Q: What does r2SCAN meta-GGA give for Ta2TeSe2 (P2_1/m)?
A: The net magnetic moment μ is 0.00 μ_B/atom.

Q: What does r2SCAN meta-GGA give for the (10-14) surface of ScTiN2 (R-3m)?
A: The E_vac − EF is 2.44 eV.

Q: What does HSE06 hybrid DFT give for CoC6H2O4N2·4H2O (P-1)?
A: The computed energy band gap is 3.13 eV.

Task: estimate the HSE06 hybrid DFT result for Li3Ni4SbO8 (C2/m).
Answer: Young's modulus calculated with HSE06 201 GPa, shear modulus calculated with the HSE06 hybrid functional 79 GPa, bulk modulus K at the HSE06 level 143 GPa and characteristic acoustic impedance 37.51 MRayl

Task: estimate the r²SCAN+rVV10 result for Sn3Se4 (Pbam).
Answer: crystal density 5.58 g cm⁻³, energy above the convex hull of competing phases 36 meV atom⁻¹, E_coh 3.46 eV per atom and electronic density of states at the Fermi level N(EF) 0.09 per eV per atom

Q: What does HSE06 hybrid DFT give for GeSi3 (P-4m2)?
A: The computed energy band gap is 0.92 eV.

Q: What does r2SCAN meta-GGA give for the Co2Si-type distrontium germanide (102) surface?
A: The surface formation energy is 0.68 J m⁻².

Task: estimate the r2SCAN meta-GGA result for SrMg2Pd (Cmcm).
Answer: computed energy band gap 0.00 eV